DFT results

AlNaSe3SnTe [P1]; HSE06; calculated smallest direct gap 2.853 eV
TeZn [P3m1]; TASK; calculated smallest direct gap 2.525 eV [measured: TeZn (cubic, F-43m): band gap 2.2 eV (298 K)]
GeHfS6Zr [P3m1], constrained to the ZrTiGeS6 lattice; GW (G₀W₀@HSE06); calculated smallest direct gap 2.248 eV
zincblende GeSi [F-43m], +1% biaxial strain parallel to (111); HSE06; calculated smallest direct gap 2.323 eV